Compound  Symmetry  System  Functional  Net moment [μB per atom]
MnFe3Ni8  Fmmm  +4.5% shear strain between [001] and [010]  HSE06 hybrid DFT  1.60
GaFe5Ge2  I4/mmm  -  DFT (PBEsol)  0.38